Compound	Case	Method	Remark	Initial-state O 1s binding-energy shift (relative to its element's mean in the defect-free film) [eV]	Initial-state O 1s binding-energy shift (relative to the same atom without the defect) [eV]
a-InGaZnO4	O atom (bonded to 2 Ga and 1 Zn; 2.82 Å from the defect) (the higher in shift of 2 such) at an O vacancy holding one H (charge -1; as H on metal; the missing O was bonded to 2 Ga and 1 Zn; nearest metals Ga at 1.6 Å, Zn at 1.6 Å, Ga at 1.9 Å, Zn at 3.6 Å and Ga at 3.8 Å)	r2SCAN	not checked against measurements; a learned potential made the glass; metals trap two of the electrons, and in HSE06 such forms are almost never as stable as charge +1; includes a lasting rearrangement of the glass; without the cell's charged background, about 0.2 eV higher per unit of positive charge; with the core hole its sign may differ	0.21	-0.09